Ge3Si3N8 [P-6], In_Ge defect, 1 in 6 / DFT (LDA) (remark: doubtful: the moment doesn't fit the electron count, so bands are partly filled on this k-mesh) / net spin moment of the cell 0.674 μB / largest spin moment on one atom 0.181 μB
(010) WMoGe2Si2 surface [Cm], 4.9 Å film / DFT (PBE) / surface energy 2.1 J/m2
(11-20) hexagonal close-packed aluminium surface, 15.8 Å film / DFT (PBEsol) (remark: doubtful: it includes the strain energy of another functional's geometry) / surface energy 1.1 J/m2; vs measured: Al (Fm-3m): mean surface energy = 1.1 J/m² (300 K, approximate)
Na8Tl2Cl3F5Br2 [Pm] / DFT (PBEsol) (remark: doubtful: the cell and its end members may not have kept one structure) / energy of mixing from Na4TlCl4Br and Na4TlF4Br in the R-3m structure 25.07 meV/atom
Ti3VO8 [Cm] / DFT (PBE) (remark: doubtful) / mean electron effective mass 4.76 m_e
CuIn2Te4 [I-4], Zn_In defect (site 1 of 2), 1 in 10 / DFT (PBE) (remark: doubtful) / density of states within about 0.4 eV of the Fermi level 0.480 states/eV per atom
AlGaI6O18 [P3] / DFT (r2SCAN) / mean electron effective mass 0.83 m_e
WC-type niobium mononitride [P-6m2], Sn_Nb defect, under +0.75% of biaxial strain in the (0001) plane, 12.5% Sn / DFT (PBEsol) / lattice constant a 2.956 Å / lattice constant c 2.898 Å / mean distance from the doped site to its 6 nearest neighbours 2.363 Å / change in volume per atom 1.760 %